Computed values

With hybrid DFT (HSE06), we obtain for Ag5Ti in P4/mmm a density of states within about 0.4 eV of the Fermi level of 0.523 states/eV per atom. Calculations on Ni3Pt3Ge4 in Amm2 with DFT (PBEsol) yield a density of states within about 0.4 eV of the Fermi level of 0.404 states/eV per atom. Calculations on In8RhLa2 in Cmmm with r2SCAN+SOC yield a density of states within about 0.4 eV of the Fermi level of 0.391 states/eV per atom. With TM, we obtain for La2Pt4AuSn3 in P-4m2 a density of states within about 0.4 eV of the Fermi level of 0.602 states/eV per atom. Calculations on Fe_{Pd} (next to 4 Pd, 3 Zn and 4 Zr) in AlZnPd4Zr2 in P-3m1 (1 out of 16) with hybrid DFT (HSE06) yield a density of states within about 0.4 eV of the Fermi level of 0.461 states/eV per atom. Calculations on neutral Va_{Al} in CsCl-type AlY (calculated in a cell of 32 atoms) with hybrid DFT (HSE06) yield a density of states within about 0.4 eV of the Fermi level of 0.345 states/eV per atom. Calculations on neutral Cu_{i} in AlCuCa in I4/mmm (calculated in a cell of 30 atoms) with DFT (PBEsol) yield a density of states within about 0.4 eV of the Fermi level of 0.400 states/eV per atom. Calculations on a neutral Nb interstitial in TaNb2MoS8 in P-6m2 (48-atom cell) with rev-vdW-DF2 yield a density of states within about 0.4 eV of the Fermi level of 0.370 states/eV per atom, a net spin moment of the cell of 0.003 μB and a largest spin moment on one atom of 0.000 μB.